Simulation summary

Compound & Functional & Remark & Shortest adatom–Cu bond length at the saddle point of the hop with the lowest activation energy [Å] & Saddle-point height over the outermost atom of the clean surface, lowest-energy hopping path [Å] & Bader charge at the transition state of the lowest-barrier hop [e] & Adatom local spin magnetic moment, magnitude, by Hirshfeld analysis at the saddle of the minimum-barrier hop [μB] \\
\hline
a single Nb adatom on Cu(110) & r²SCAN+rVV10 & functionals disagree on its spin & 2.42 & 1.19 & 0.75 & 2.02 \\